Bi4Ta2O11 (P-1); GGA-PBEsol; unit-cell edge length a 6.574 Å; lattice parameter b 7.655 Å; lattice parameter c 9.889 Å
MgHgZnTe3 (Cm), substitutional copper on the mercury site (Cu_Hg), 1/6 substitution; r²SCAN; unit-cell edge length a 14.88 Å; lattice parameter b 4.446 Å; lattice parameter c 6.400 Å; ⟨d_NN⟩ (dopant site, 4-fold coordination) 2.602 Å; relative change in volume per atom -1.898 %
Rb2LiLuCl6 (Fm-3m), substitutional selenium on the chlorine site (Se_Cl), dopant: Se, 16.7%; r²SCAN; unit-cell edge length a 10.36 Å; ⟨d_NN⟩ (dopant site, 2-fold coordination) 2.680 Å; relative change in volume per atom 3.260 %
NaNiSO4F (C2/c), substitutional calcium on the sodium site (Ca_Na), 1/4 substitution; r²SCAN (remark: not the ground state); unit-cell edge length a 6.607 Å; lattice parameter b 8.685 Å; lattice parameter c 7.008 Å; ⟨d_NN⟩ (dopant site, 5-fold coordination) 2.369 Å; relative change in volume per atom 2.259 %